Calculated properties

compound, space group, case, theory, remark, defect formation energy [eV]
IrCo5Al2, "Amm2, No. 38", "neutral Co on the Al site (Co_Al) (site 1 of 2), 32-atom cell, from the pure elements", MACE-MPA-0 (machine-learned potential), "doubtful: the cells may differ in a second way, such as a distortion that only some of them made, so their differences needn't come from the stated change", 1.2
In3Ga4AlN8, "Pm, No. 6", "neutral Al on the Ga site (Al_Ga) (site 2 of 4), 32-atom cell, from the pure elements", MS2, doubtful: it includes the strain energy of another functional's geometry, -1.8
SrCa5Ag6, "P2/m, No. 10", "neutral vacancy on the Ca sublattice (V_Ca) (site 1 of 3), 24-atom cell, from the pure elements", r2SCAN, -, 0.6
CaInVF6, "P312, No. 149", "neutral Xe at an interstitial site (Xe_i), 27-atom cell, from the pure elements", PBEsol, -, 1.6
CdZn7Se2Te6, Pmm2, "neutral Zn vacancy (site 4 of 5), 32-atom cell, from the pure elements", PET-OMat-S (machine-learned potential), -, 2.2
RbGaP, "C2/m, No. 12", "neutral P self-interstitial (P_i), 36-atom cell, from the pure elements", optB88-vdW, doubtful: it includes the strain energy of another functional's geometry, 1.3
TaWMo2N4, C2, "neutral Ta-on-Mo antisite (site 2 of 2), 24-atom cell, from the pure elements", PET-OMat-S (machine-learned potential), -, -1.7
Sc3SnCN, P-3m1, "neutral Sc-on-Sn antisite, 36-atom cell, from the pure elements", SCAN+rVV10, doubtful: it includes the strain energy of another functional's geometry, 1.3
Sc2As, "P-62m, No. 189", "neutral vacancy on the As sublattice (V_As) (site 1 of 2), 27-atom cell, Sc-rich", PBEsol, -, 1.1
Pb8SSe7, "Pmmm, No. 47", "neutral vacancy on the Pb sublattice (V_Pb) (site 4 of 4), 32-atom cell, from the pure elements", r2SCAN, doubtful, 2.3
Ba3Sc2O7, "I4/mmm, No. 139", "neutral Ba self-interstitial (Ba_i), 24-atom cell, from the pure elements", SCAN+rVV10, doubtful: it includes the strain energy of another functional's geometry, -2.9
zinc metasilicate, "R32, No. 155", "neutral vacancy on the Si sublattice (V_Si), 40-atom cell, from the pure elements", r2SCAN, -, 11.9
Ru3CoNi2Al6, I4/mmm, "neutral Co-on-Ru antisite (site 2 of 2), 24-atom cell, from the pure elements", LDA, doubtful: it includes the strain energy of another functional's geometry, 0.3
Ca3Cu8Ga3, "P-1, No. 2", "neutral vacancy on the Ca sublattice (V_Ca) (4-fold site), 28-atom cell, from the pure elements", SevenNet-l3i5 (machine-learned potential), -, 2.3
SrMgAl3, I-4m2, "neutral Al vacancy (4-fold site), 45-atom cell, from the pure elements", PBEsol, -, 2.0
W6PtNi, "P4/mmm, No. 123", "neutral Ni on the Pt site (Ni_Pt), 32-atom cell, from the pure elements", SevenNet-l3i5 (machine-learned potential), -, 0.6
Sn4GeSi3, "R3m, No. 160", "neutral vacancy on the Si sublattice (V_Si) (next to 4 Si), 32-atom cell, from the pure elements", r2SCAN, -, 1.9
CdHgZn2S4, "I-4, No. 82", "neutral vacancy on the Hg sublattice (V_Hg), 32-atom cell, from the pure elements", LDA, doubtful: it includes the strain energy of another functional's geometry, 3.3
In5Sn2, C2/m, "neutral In vacancy (site 1 of 3), 28-atom cell, In-rich", optB88-vdW, doubtful: it includes the strain energy of another functional's geometry, 0.1
Zr3Ti3Ge2P, "P-62m, No. 189", "neutral B at an interstitial site (B_i), 27-atom cell, from the pure elements", SOGGA11, doubtful: it includes the strain energy of another functional's geometry, 1.2
La2Rh4ZnGe3, P-4m2, "neutral Rh-on-Ge antisite (5-fold site), 30-atom cell, from the pure elements", PET-OMAD-S (machine-learned potential), -, 2.0
Cs2PdAuO4, "Amm2, No. 38", "neutral Pd self-interstitial (Pd_i), 32-atom cell, from the pure elements", r2SCAN, -, 0.3
Pb8Se3Te5, "Pmm2, No. 25", "neutral vacancy on the Te sublattice (V_Te) (site 1 of 3), 32-atom cell, from the pure elements", r2SCAN, -, 2.3
MgB2C2, "Pnnm, No. 58", "neutral C self-interstitial (C_i), 60-atom cell, from the pure elements", SevenNet-l3i5 (machine-learned potential), -, 2.8
Pb3Cd3S4Se2, "Cm, No. 8", "neutral S on the Se site (S_Se) (next to 3 Cd and 1 Pb), 36-atom cell, from the pure elements", LDA, -, -0.3
HfTi4C5, I4/mmm, "neutral C vacancy (next to 4 Hf and 2 Ti), 50-atom cell, from the pure elements", PET-OMat-S (machine-learned potential), -, 0.6
Ca2AgIn8, "P4/mmm, No. 123", "neutral vacancy on the Ag sublattice (V_Ag), 44-atom cell, from the pure elements", PBEsol, -, 0.4
InGa6P3Sb4, "Cm, No. 8", "neutral Ga on the Sb site (Ga_Sb) (site 3 of 4), 42-atom cell, from the pure elements", PET-OMAD-S (machine-learned potential), -, 1.0
Ga6PAs5, R3, "neutral P-on-As antisite (site 1 of 3), 24-atom cell, from the pure elements", PBEsol+D3, doubtful: it includes the strain energy of another functional's geometry, -0.1
ScIn6GaN8, "C2/m, No. 12", "neutral vacancy on the N sublattice (V_N) (site 2 of 4), 32-atom cell, from the pure elements", PBEsol, doubtful, 1.3
Nb15In, "Pm-3m, No. 221", "neutral In on the Nb site (In_Nb) (site 2 of 4), 32-atom cell, In-rich", MACE-MPA-0 (machine-learned potential), -, 0.0
Nb5MoSn2, "P-4m2, No. 115", "neutral vacancy on the Nb sublattice (V_Nb) (site 1 of 2), 32-atom cell, from the pure elements", r2SCAN, -, 2.8